DFT results

r2SCAN gives cleavage on the (110) plane of MoSi2 (I4/mmm) (C11b structure, cut between atomic planes 2.26 Å apart, with Mo and Si outermost on both sides) a rigid separation energy (at a rigid opening of 1.05 Å) of 3.015 J/m², a rigid separation energy (at a rigid opening of 1.4 Å) of 3.730 J/m², a rigid separation energy (at a rigid opening of 1.9 Å) of 4.256 J/m², a rigid separation energy (at a rigid opening of 2.6 Å) of 4.547 J/m², a rigid separation energy (at a rigid opening of 3.6 Å) of 4.689 J/m² and a rigid separation energy (rigidly separated, far apart) of 4.742 J/m².

r2SCAN predicts that decohesion between adjacent (110) planes in indium(III) phosphide (F-43m) (indium and phosphorus in the top layer of each fracture surface, split between planes spaced 2.09 Å apart) has a rigid separation energy (at a rigid opening of 1.05 Å) of 1.220 J/m², a rigid separation energy (at a rigid opening of 1.4 Å) of 1.588 J/m², a rigid separation energy (at a rigid opening of 1.9 Å) of 1.922 J/m², a rigid separation energy (at a rigid opening of 2.6 Å) of 2.138 J/m², a rigid separation energy (at a rigid opening of 3.6 Å) of 2.229 J/m² and a rigid separation energy (rigidly separated, far apart) of 2.260 J/m².

r2SCAN predicts that decohesion between adjacent (010) planes in nickel monosilicide (Pnma) (structure type: MnP, cell edges: b < a < c, plane spacing at cut: 1.67 Å, termination: Ni + Si on both sides) has a rigid separation energy (at a rigid opening of 0.15 Å) of 0.125 J/m², a rigid separation energy (at a rigid opening of 0.3 Å) of 0.446 J/m², a rigid separation energy (at a rigid opening of 0.45 Å) of 0.874 J/m², a rigid separation energy (at a rigid opening of 0.6 Å) of 1.341 J/m², a rigid separation energy (at a rigid opening of 0.8 Å) of 1.951 J/m² and a rigid separation energy (at a rigid opening of 1.05 Å) of 2.609 J/m².

r2SCAN gives decohesion between adjacent (100) planes in magnesium difluoride (P4$_{2}$/mnm) (rutile form, two fluorine-terminated surfaces, layer spacing at the cut 0.49 Å before cleavage) a rigid separation energy (at a rigid opening of 0.15 Å) of 0.081 J/m², a rigid separation energy (at a rigid opening of 0.3 Å) of 0.271 J/m², a rigid separation energy (at a rigid opening of 0.45 Å) of 0.511 J/m², a rigid separation energy (at a rigid opening of 0.49 Å) of 0.577 J/m², a rigid separation energy (at a rigid opening of 0.6 Å) of 0.760 J/m² and a rigid separation energy (at a rigid opening of 0.8 Å) of 1.069 J/m².

r2SCAN gives cleavage on the (100) plane of TaC (Fm-3m) (cut between atomic planes 2.23 Å apart, with Ta and C outermost on both sides) a rigid separation energy (at a rigid opening of 1.05 Å) of 2.924 J/m², a rigid separation energy (at a rigid opening of 1.4 Å) of 3.410 J/m², a rigid separation energy (at a rigid opening of 1.9 Å) of 3.779 J/m², a rigid separation energy (at a rigid opening of 2.6 Å) of 4.024 J/m², a rigid separation energy (at a rigid opening of 3.6 Å) of 4.172 J/m² and a rigid separation energy (rigidly separated, far apart) of 4.241 J/m².

r2SCAN gives decohesion between adjacent (311) planes in titanium monocarbide (Fm-3m) (split across an interplanar gap of 0.65 Å, exposing carbon on one face and titanium on the opposite face) (remark: r2SCAN probably overstates the clean faces' magnetism) a rigid separation energy (at a rigid opening of 1.4 Å) of 5.838 J/m², a rigid separation energy (at a rigid opening of 1.9 Å) of 7.154 J/m², a rigid separation energy (at a rigid opening of 2.6 Å) of 8.091 J/m², a rigid separation energy (at a rigid opening of 3.6 Å) of 8.588 J/m² and a rigid separation energy (rigidly separated, far apart) of 8.867 J/m².

r2SCAN gives cleavage on the (111) plane of Si (Fd-3m) (cut between atomic planes 2.36 Å apart) a rigid separation energy (at a rigid opening of 1.4 Å) of 2.521 J/m², a rigid separation energy (at a rigid opening of 1.9 Å) of 2.934 J/m², a rigid separation energy (at a rigid opening of 2.6 Å) of 3.120 J/m², a rigid separation energy (at a rigid opening of 3.6 Å) of 3.182 J/m² and a rigid separation energy (rigidly separated, far apart) of 3.196 J/m².

r2SCAN gives (111) cleavage through a layer of substitutional Al on Rh sites in metallic rhodium (Fm-3m) (Al areal density 4.0 nm⁻², i.e. 1 per 4 in-plane primitive cells, uncharged cell, interlayer spacing 2.19 Å at the cut) a rigid separation energy (rigidly separated, far apart) of 4.560 J/m².